## Sb4AsTe7 in No. 164, Ge_As center, 1/4 substitution
rVV10 results
unit cell dimension a: 4.425 Å
unit-cell parameter c: 23.40 Å
average distance from the dopant site to its 6 nearest neighbors: 3.051 Å
volumetric strain based on volume per atom: 0.111 %

## TaPd in No. 129, Cd_Ta center, 1/16 substitution
r2SCAN results
unit cell dimension a: 3.281 Å
unit-cell parameter c: 6.103 Å
average distance from the dopant site to its 14 nearest neighbors: 2.997 Å
volumetric strain based on volume per atom: 0.231 %

## LaZnNiGe2 in I-4m2, Mg substituting for Zn, 1 in 5
r2SCAN results
unit cell dimension a: 4.196 Å
unit-cell parameter c: 10.45 Å
average distance from the dopant site to its 4 nearest neighbors: 2.538 Å
volumetric strain based on volume per atom: 1.194 %

## KAcCl4 in No. 123
HSE06 results
unit cell dimension a: 4.995 Å
unit-cell parameter c: 7.462 Å

## Nb2WMo4 in No. 42
r2SCAN results
unit cell dimension a: 3.186 Å
b lattice parameter: 4.521 Å
unit-cell parameter c: 31.60 Å

## Sc2Pd2Ag in No. 127, Ni_Pd center, 1/12 substitution
r2SCAN results
unit cell dimension a: 7.389 Å
unit-cell parameter c: 3.335 Å
average distance from the dopant site to its 9 nearest neighbors: 2.689 Å
volumetric strain based on volume per atom: -1.076 %

## 24R-SiC in R3m, Cd substituting for Si (site 1 of 8), 12.5% Cd
r2SCAN results
unit cell dimension a: 3.085 Å
unit-cell parameter c: 63.71 Å
average distance from the dopant site to its 4 nearest neighbors: 2.276 Å
volumetric strain based on volume per atom: 5.897 %

## Rb2SnTe5 in No. 69, As_Te center (6-fold site), 1/20 substitution
r2SCAN results
remark: doubtful: the k-mesh, or the interpolation on it, may be too coarse
unit cell dimension a: 12.39 Å
b lattice parameter: 12.64 Å

## Mg4LaZn8 in No. 12, Mn_Mg center, 1/8 substitution
r2SCAN results
unit cell dimension a: 10.67 Å
b lattice parameter: 9.350 Å
unit-cell parameter c: 5.171 Å
average distance from the dopant site to its 14 nearest neighbors: 2.983 Å
volumetric strain based on volume per atom: -0.988 %

## TiTaC2 in I41/amd, O substituting for C, 1 in 16
r2SCAN results
unit cell dimension a: 4.402 Å
unit-cell parameter c: 8.793 Å
average distance from the dopant site to its 6 nearest neighbors: 2.297 Å
volumetric strain based on volume per atom: 0.030 %

## HfMnCu4Ga2 in No. 123
r2SCAN results
unit cell dimension a: 4.248 Å
unit-cell parameter c: 6.121 Å
crystallographic density Dx: 9.425 g cm⁻³
mean nearest-neighbor separation: 2.593 Å
average bond length from Hf to its 14 closest atoms: 2.823 Å

## La2AuCu4Si3 in C222, Ge substituting for Si (5-fold site), 1 in 9
r2SCAN results
unit cell dimension a: 5.966 Å
b lattice parameter: 5.994 Å
unit-cell parameter c: 9.930 Å
average distance from the dopant site to its 5 nearest neighbors: 2.516 Å
volumetric strain based on volume per atom: 0.501 %

## sodium tetrabromogallate in No. 62
r2SCAN results
unit cell dimension a: 13.88 Å
b lattice parameter: 7.509 Å
unit-cell parameter c: 7.557 Å

## PuGa6 in No. 125, La_Pu center, 1/4 substitution
PBEsol results
remark: not the ground state
unit cell dimension a: 5.879 Å
unit-cell parameter c: 7.608 Å
average distance from the dopant site to its 12 nearest neighbors: 3.189 Å
volumetric strain based on volume per atom: 1.544 %

## tetragonal barium tungstate, Fe_W center, 1/4 substitution
r2SCAN results
unit cell dimension a: 5.577 Å
unit-cell parameter c: 12.80 Å
average distance from the dopant site to its 4 nearest neighbors: 1.644 Å
volumetric strain based on volume per atom: -1.448 %

## Cs2AuSb in Cmcm
r2SCAN results
unit cell dimension a: 11.71 Å
b lattice parameter: 8.001 Å
unit-cell parameter c: 7.298 Å